Task: estimate the DFT-r2SCAN result for Hf3Ru2Fe in P4/mmm (at 12 GPa).
Answer: volume 15.5 Å³ per atom

Q: What does rev-vdW-DF2 give for Hf2Sn3Te10 in P-3m1 (under biaxial strain of +2% in the (0001) plane)?
A: The volume is 32.0 Å³ per atom.

Task: estimate the SevenNet-l3i5 (machine-learned potential) result for Ba2MnAl2O6 in R-3m.
Answer: volume 16.0 Å³ per atom

Q: What does rMS-RPBEl give for CsAlSe2 in Immm (at 8 GPa)?
A: The volume is 27.1 Å³ per atom.

Q: What does PET-OMAD-S (machine-learned potential) give for V6C3B in R3?
A: The volume is 10.2 Å³ per atom.

Q: What does PET-OMat-S (machine-learned potential) give for SrMgAg2In2 in P-3m1?
A: The volume is 25.5 Å³ per atom.

Task: estimate the DFT-PBEsol result for Cr2Ru in Fd-3m (at 1.5 GPa).
Answer: volume 11.8 Å³ per atom

Q: What does DFT-HSE06 give for K5HF4 in R-3m?
A: The volume is 20.0 Å³ per atom.

Q: What does DFT-HSE06 give for KNCO in R3m?
A: The volume is 20.4 Å³ per atom.

Task: estimate the TM result for Mn2CuGa in P4/mmm.
Answer: volume 12.5 Å³ per atom

Q: What does vdW-DF-cx give for Ca8Rh in Fm-3m?
A: The volume is 37.3 Å³ per atom.

Q: What does rev-vdW-DF2 give for AgNCO in P-1?
A: The volume is 15.2 Å³ per atom.